When the Ga 2p3/2 core level of In7GaO12 in C2/c is calculated with DFT-HSE06, the binding energy relative to the valence band maximum is 1111.80 eV.
We ran DFT-r2SCAN on the Si 2p core level of orthorhombic FeSi2 (reference: silicon, in space group 227) and found that its binding energy relative to the valence band maximum is 99.09 eV, its core-level shift is 0.30 eV, its ΔBE (initial-state contribution) is 0.32 eV and its screening correction to the initial-state core-level shift is -0.02 eV.
We ran DFT-r2SCAN on the Cd 3d core level of zinc-blende CdS (reference: cadmium, in space group 194) and found that its binding energy relative to the valence band maximum is 404.00 eV, its core-level shift is -1.20 eV, its ΔBE (initial-state contribution) is -2.35 eV and its screening correction to the initial-state core-level shift is 1.15 eV.
When the Hf 4f core level of HfZrO4 in Cmmm (reference: hafnium, in space group 194) is calculated with DFT-r2SCAN, the binding energy relative to the valence band maximum is 14.37 eV, the core-level shift is 0.17 eV, the ΔBE (initial-state contribution) is -1.82 eV and the screening correction to the initial-state core-level shift is 1.99 eV.
We ran DFT-r2SCAN on the Mg 2p core level of wurtzite-derived MgGeN2 (reference: magnesium, in space group 194) and found that its binding energy relative to the valence band maximum is 47.85 eV, its core-level shift is -1.65 eV, its ΔBE (initial-state contribution) is -3.36 eV and its screening correction to the initial-state core-level shift is 1.71 eV.
When the Al 2p3/2 core level of GaAl3P4 in P-43m is calculated with DFT-HSE06, the binding energy relative to the valence band maximum is 72.35 eV.
We ran DFT-r2SCAN on the Al 2p core level of Al2O3 in Pbcn (reference: aluminium, in space group 225) and found that its binding energy relative to the valence band maximum is 72.07 eV, its core-level shift is -0.63 eV, its ΔBE (initial-state contribution) is -3.05 eV and its screening correction to the initial-state core-level shift is 2.42 eV.
We ran r2SCAN+U on the V 2p3/2 core level of SrV4O9 in P4/n and found that its binding energy relative to the valence band maximum is 516.87 eV.